Computed values

Q: What does r²SCAN+rVV10 give for amorphous Ti75Pb25 oxide (remark: a learned potential made the glass)?
A: The density is 5.407 g/cm³, the Young's modulus is 85.2 GPa, the mean coordination of the cations is 5.80, the mean bond length is 2.114 Å and the formation energy is -2.95 eV/atom.

Q: What does r²SCAN+rVV10 give for amorphous As45Ge5Te30Se20 (remark: a learned potential made the glass)?
A: The density is 4.929 g/cm³, the Young's modulus is 16.9 GPa, the mean coordination is 2.58, the mean bond length is 2.545 Å and the formation energy is 0.0470 eV/atom.

Q: What does r²SCAN+rVV10 give for ZnO-Ga₂O₃ glass (molar ratio 78.8:21.2) (remark: a learned potential made the glass)?
A: The density is 5.350 g/cm³, the Young's modulus is 94.0 GPa, the mean coordination of the cations is 4.21, the mean bond length is 1.944 Å and the formation energy is -1.72 eV/atom.

Task: estimate the r²SCAN result for glassy Au₄₀Ca₁₀Ni₅₀ (remark: a learned potential made the glass).
Answer: density 12.04 g/cm³, mean coordination 11.8 and mean bond length 2.740 Å

Task: estimate the r²SCAN+rVV10 result for S₃₀Se₂₆Ge₂₃Sb₂₁ glass (remark: a learned potential made the glass).
Answer: density 4.271 g/cm³, Young's modulus 22.1 GPa, mean coordination 2.71, mean bond length 2.456 Å and formation energy -0.186 eV/atom

Q: What does r²SCAN+rVV10 give for amorphous Bi70Ti20Pb10 oxide (remark: a learned potential made the glass)?
A: The density is 7.894 g/cm³, the Young's modulus is 50.2 GPa, the mean coordination of the cations is 5.13, the mean bond length is 2.232 Å and the formation energy is -1.77 eV/atom.

Task: estimate the r²SCAN+rVV10 result for SiO₂-B₂O₃-Li₂O glass (molar ratio 66.7:26.7:6.7) (remark: a learned potential made the glass).
Answer: density 2.121 g/cm³, Young's modulus 49.6 GPa, mean coordination of the cations 3.61, mean bond length 1.578 Å and formation energy -2.76 eV/atom

Task: estimate the r²SCAN+rVV10 result for Ge₅₀S₃₀Si₁₁Sn₉ glass (remark: a learned potential made the glass).
Answer: density 4.225 g/cm³, Young's modulus 59.7 GPa, mean coordination 3.41, mean bond length 2.436 Å and formation energy -0.108 eV/atom

Task: estimate the a learned potential result for amorphous Ge31.5As24Se44.5.
Answer: density 4.455 g/cm³, number density 35.30 atoms/nm³ and mean coordination 2.893

Task: estimate the r²SCAN+rVV10 result for amorphous Si91Sr9 oxynitride with 60% N (remark: a learned potential made the glass).
Answer: density 2.947 g/cm³, Young's modulus 147 GPa, mean coordination of the cations 4.23, mean bond length 1.844 Å and formation energy -1.78 eV/atom

Task: estimate the r²SCAN+rVV10 result for Zr₀.₉₅La₀.₀₅O₁.₄₄N₀.₃₆ glass (remark: a learned potential made the glass).
Answer: density 5.548 g/cm³, Young's modulus 136 GPa, mean coordination of the cations 6.29, mean bond length 2.163 Å and formation energy -3.23 eV/atom

Task: estimate the r²SCAN+rVV10 result for Te₈₄As₁₆ glass (remark: a learned potential made the glass).
Answer: density 5.627 g/cm³, Young's modulus 18.0 GPa, mean coordination 2.35, mean bond length 2.777 Å and formation energy 0.126 eV/atom

Q: What does r²SCAN+rVV10 give for Si₀.₇Al₀.₃O₀.₇₉N₀.₇ glass (remark: a learned potential made the glass)?
A: The density is 2.815 g/cm³, the Young's modulus is 158 GPa, the mean coordination of the cations is 4.07, the mean bond length is 1.734 Å and the formation energy is -2.05 eV/atom.

Task: estimate the r²SCAN+rVV10 result for S₅₀Si₃₆Ge₁₄ glass (remark: a learned potential made the glass).
Answer: density 2.388 g/cm³, Young's modulus 28.5 GPa, mean coordination 2.95, mean bond length 2.244 Å and formation energy -0.357 eV/atom

Q: What does r²SCAN+rVV10 give for Bi₂O₃-PbO-Nb₂O₅ glass (molar ratio 54.4:40:5.6) (remark: a learned potential made the glass)?
A: The density is 8.130 g/cm³, the Young's modulus is 37.9 GPa, the mean coordination of the cations is 4.82, the mean bond length is 2.278 Å and the formation energy is -1.42 eV/atom.

Q: What does r²SCAN+rVV10 give for Si₀.₇₂Al₀.₂₂Zr₀.₀₆O₀.₄₄N₀.₉₇ glass (remark: a learned potential made the glass)?
A: The density is 3.143 g/cm³, the Young's modulus is 203 GPa, the mean coordination of the cations is 4.17, the mean bond length is 1.785 Å and the formation energy is -1.70 eV/atom.

Task: estimate the r²SCAN result for Zr₅₀N₃₄Ta₈W₈ glass (remark: a learned potential made the glass).
Answer: density 8.346 g/cm³, mean coordination 10.2, mean bond length 2.814 Å and formation energy -0.970 eV/atom

Q: What does r²SCAN+rVV10 give for As₁₀Ge₄₀Te₅₀ glass (remark: a learned potential made the glass)?
A: The density is 5.417 g/cm³, the Young's modulus is 27.7 GPa, the mean coordination is 2.95, the mean bond length is 2.672 Å and the formation energy is 0.0654 eV/atom.

Task: estimate the r²SCAN result for glassy Fe₇₇B₁₈Ni₅ (remark: a learned potential made the glass).
Answer: density 7.436 g/cm³, mean coordination 12.3, mean bond length 2.479 Å and formation energy 0.0335 eV/atom

Task: estimate the r²SCAN result for glassy Co₅₈B₂₁Fe₁₅Y₆ (remark: a learned potential made the glass).
Answer: density 7.613 g/cm³, mean coordination 11.8, mean bond length 2.468 Å and formation energy -0.0241 eV/atom

Task: estimate the r²SCAN+rVV10 result for HfO₂-Nb₂O₅-La₂O₃-BaO glass (molar ratio 60.8:13.9:12.7:12.7) (remark: a learned potential made the glass).
Answer: density 7.108 g/cm³, Young's modulus 102 GPa, mean coordination of the cations 6.40, mean bond length 2.247 Å and formation energy -3.52 eV/atom

Q: What does r²SCAN+rVV10 give for SiO₂-Y₂O₃-B₂O₃ glass (molar ratio 55.1:26.8:18.1) (remark: a learned potential made the glass)?
A: The density is 3.518 g/cm³, the Young's modulus is 80.6 GPa, the mean coordination of the cations is 4.77, the mean bond length is 1.959 Å and the formation energy is -3.21 eV/atom.

Task: estimate the r²SCAN+rVV10 result for Al₂O₃-ZrO₂ glass (molar ratio 58.7:41.3) (remark: a learned potential made the glass).
Answer: density 3.955 g/cm³, Young's modulus 153 GPa, mean coordination of the cations 5.12, mean bond length 1.919 Å and formation energy -3.34 eV/atom

Task: estimate the a learned potential result for Ge₂₅Te₇₅ glass.
Answer: density 5.330 g/cm³, number density 28.19 atoms/nm³ and mean coordination 2.666

Task: estimate the r²SCAN result for glassy Fe₄₅B₃₀Co₁₇Ta₈ (remark: a learned potential made the glass).
Answer: density 8.669 g/cm³, mean coordination 11.9, mean bond length 2.438 Å and formation energy -0.0532 eV/atom

Q: What does a learned potential give for S₄₂Ge₄₀Si₁₈ glass?
A: The density is 2.936 g/cm³, the number density is 37.16 atoms/nm³ and the mean coordination is 3.108.

Task: estimate the r²SCAN result for glassy B₁₀Co₁₀Fe₈₀ (remark: a learned potential made the glass).
Answer: density 7.612 g/cm³, mean coordination 12.5, mean bond length 2.532 Å and formation energy 0.0706 eV/atom

Q: What does r²SCAN+rVV10 give for amorphous B38Ca34Si28 oxide (remark: a learned potential made the glass)?
A: The density is 2.635 g/cm³, the Young's modulus is 64.3 GPa, the mean coordination of the cations is 4.46, the mean bond length is 1.937 Å and the formation energy is -2.98 eV/atom.

Task: estimate the r²SCAN result for glassy Fe₅₂Co₂₈Zr₂₀ (remark: a learned potential made the glass).
Answer: density 7.711 g/cm³, mean coordination 12.6, mean bond length 2.701 Å and formation energy 0.000185 eV/atom

Task: estimate the r²SCAN+rVV10 result for amorphous Si60Al40 oxide (remark: a learned potential made the glass).
Answer: density 2.418 g/cm³, Young's modulus 77.6 GPa, mean coordination of the cations 4.08, mean bond length 1.687 Å and formation energy -3.01 eV/atom

Task: estimate the r²SCAN+rVV10 result for amorphous Zr50Bi29Hf12Te9 oxide (remark: a learned potential made the glass).
Answer: density 6.836 g/cm³, Young's modulus 87.9 GPa, mean coordination of the cations 5.82, mean bond length 2.156 Å and formation energy -2.83 eV/atom

Task: estimate the r²SCAN+rVV10 result for ZnO-SnO₂-MgO glass (molar ratio 75:20:5) (remark: a learned potential made the glass).
Answer: density 5.815 g/cm³, Young's modulus 102 GPa, mean coordination of the cations 4.57, mean bond length 2.009 Å and formation energy -1.67 eV/atom